DFT results

PBEsol predicts that an iron-for-gallium substitution (site 4 of 5) in InGa$_{5}$As$_{6}$ in Cm (x_Fe = 20%) (remark: doubtful: the moment doesn't fit the electron count, so bands are partly filled on this k-mesh) has a net μ$_{spin}$ per cell of 3.624 Bohr magnetons and a maximum site-projected spin moment of 3.023 Bohr magnetons.

r²SCAN+D4 gives an arsenic-for-sulfur substitution in rock-salt MgS (x_As = 12.5%) a net μ$_{spin}$ per cell of 0.908 Bohr magnetons and a maximum site-projected spin moment of 0.325 Bohr magnetons.

LDA gives a neutral indium vacancy in ordered In$_{0.5}$Al$_{0.5}$N in P3m1 (cell size N$_{atoms}$ = 36) a net μ$_{spin}$ per cell of 3 Bohr magnetons and a maximum site-projected spin moment of 0.754 Bohr magnetons.

PBEsol predicts that a carbon-for-nitrogen substitution in B1 AlN (x_C = 6.25%) (remark: doubtful) has a net μ$_{spin}$ per cell of 0.344 Bohr magnetons and a maximum site-projected spin moment of 0.083 Bohr magnetons.

PBE predicts that a mercury-for-aluminum substitution (site 1 of 2) in InGa$_{3}$Al$_{2}$N$_{6}$ in P3m1 (1 in every 6 substituted) (remark: doubtful: the moment doesn't fit the electron count, so bands are partly filled on this k-mesh) has a net μ$_{spin}$ per cell of 0.739 Bohr magnetons and a maximum site-projected spin moment of 0.049 Bohr magnetons.

PBE+D3(BJ) predicts that a neutral indium vacancy (site 2 of 3) in ordered In$_{0.75}$Ga$_{0.25}$Se in P3m1 (cell size N$_{atoms}$ = 32) (remark: doubtful) has a net μ$_{spin}$ per cell of 0.333 Bohr magnetons and a maximum site-projected spin moment of 0.057 Bohr magnetons.

PBEsol+D3 gives a neutral indium vacancy in NaSrIn$_{3}$P$_{4}$ in P$\bar{4}$3m (cell size N$_{atoms}$ = 36) a net μ$_{spin}$ per cell of 2.934 Bohr magnetons and a maximum site-projected spin moment of 0.418 Bohr magnetons.

SCAN gives a nitrogen-for-oxygen substitution in WO$_{3}$ in Pm$\bar{3}$m (1 in every 24 substituted) a net μ$_{spin}$ per cell of 1 Bohr magnetons and a maximum site-projected spin moment of 0.589 Bohr magnetons.

LDA gives a neutral Mo vacancy (next to 6 S) in Mo2S3Se in P3m1 (24-atom cell) a net μ$_{spin}$ per cell of 0.000 Bohr magnetons and a maximum site-projected spin moment of 0.000 Bohr magnetons.

PBE gives a zinc-for-gallium substitution in ordered Ga$_{0.5}$Al$_{0.5}$N in P3m1 (1 in every 9 substituted) (remark: doubtful: the moment doesn't fit the electron count, so bands are partly filled on this k-mesh) a net μ$_{spin}$ per cell of 0.779 Bohr magnetons and a maximum site-projected spin moment of 0.104 Bohr magnetons.

PBE+D3 predicts that As substituting for Se in In4TeSeS2 in P3m1 (1 in 4) (remark: doubtful: the moment doesn't fit the electron count, so bands are partly filled on this k-mesh) has a net μ$_{spin}$ per cell of 0.555 Bohr magnetons and a maximum site-projected spin moment of 0.042 Bohr magnetons.

RPBE gives a cerium-for-indium substitution in YInO$_{3}$ in R3c (x_Ce = 12.5%) (remark: doubtful: the moment doesn't fit the electron count, so bands are partly filled on this k-mesh) a net μ$_{spin}$ per cell of 0.600 Bohr magnetons and a maximum site-projected spin moment of 0.565 Bohr magnetons.

PBEsol gives a sulfur-for-antimony substitution (next to 4 Al) in InAl$_{2}$Sb$_{2}$As in P3m1 (1 in every 8 substituted) (remark: doubtful) a net μ$_{spin}$ per cell of 0.185 Bohr magnetons and a maximum site-projected spin moment of 0.009 Bohr magnetons.

PBE gives a neutral Al vacancy (site 3 of 5) in Al5P4As in R3m (30-atom cell) (remark: doubtful: the moment doesn't fit the electron count, so bands are partly filled on this k-mesh) a net μ$_{spin}$ per cell of 1.667 Bohr magnetons and a maximum site-projected spin moment of 0.210 Bohr magnetons.

PBE+D3(BJ) predicts that a gallium-for-lead substitution (site 1 of 5) in Zn$_{3}$Pb$_{5}$O$_{8}$ in P4mm (1 in every 10 substituted) (remark: doubtful) has a net μ$_{spin}$ per cell of 0.375 Bohr magnetons and a maximum site-projected spin moment of 0.029 Bohr magnetons.

PBEsol+D3 predicts that a neutral germanium vacancy (site 2 of 2) in GeSi$_{2}$N$_{4}$ in Pm (cell size N$_{atoms}$ = 28) has a net μ$_{spin}$ per cell of 3.92 Bohr magnetons and a maximum site-projected spin moment of 0.718 Bohr magnetons.

PBE predicts that N substituting for O (site 1 of 6) in MgZn5O6 in P3m1 (1 in 24) has a net μ$_{spin}$ per cell of 0.988 Bohr magnetons.

r2SCAN predicts that a neutral fluorine vacancy (site 1 of 4) in Mg$_{3}$NiF$_{8}$ in P2/m (cell size N$_{atoms}$ = 24) has a net μ$_{spin}$ per cell of 3.094 Bohr magnetons and a maximum site-projected spin moment of 1.489 Bohr magnetons.

PBEsol gives a titanium-for-niobium substitution in Li$_{2}$TaNbO$_{6}$ in R3 (1 in every 4 substituted) a net μ$_{spin}$ per cell of 1 Bohr magnetons and a maximum site-projected spin moment of 0.100 Bohr magnetons.

PBE predicts that a bismuth-for-lead substitution in PbB$_{2}$GeO$_{6}$ in R$\bar{3}$ (1 in every 4 substituted) has a net μ$_{spin}$ per cell of 0.998 Bohr magnetons and a maximum site-projected spin moment of 0.403 Bohr magnetons.

PBEsol gives a titanium-for-chromium substitution in LiCrS$_{2}$ in C2/m (1 in every 8 substituted) (remark: doubtful: the moment doesn't fit the electron count, so bands are partly filled on this k-mesh) a net μ$_{spin}$ per cell of 2.663 Bohr magnetons and a maximum site-projected spin moment of 2.654 Bohr magnetons.

PBEsol gives Cd substituting for Li in LiCl in Immm (under +1.5% of biaxial strain in the (110) plane, 1 in 27) a net μ$_{spin}$ per cell of 1 Bohr magnetons and a maximum site-projected spin moment of 0.311 Bohr magnetons.

r2SCAN predicts that a nitrogen-for-oxygen substitution (site 2 of 4) in ordered Hf$_{0.5}$Zr$_{0.5}$O$_{2}$ in Pc (x_N = 6.25%) has a net μ$_{spin}$ per cell of 1 Bohr magnetons and a maximum site-projected spin moment of 0.510 Bohr magnetons.

r2SCAN gives a neutral nitrogen vacancy in zinc-blende GaN (cell size N$_{atoms}$ = 32) (remark: doubtful) a net μ$_{spin}$ per cell of 0.333 Bohr magnetons and a maximum site-projected spin moment of 0.009 Bohr magnetons.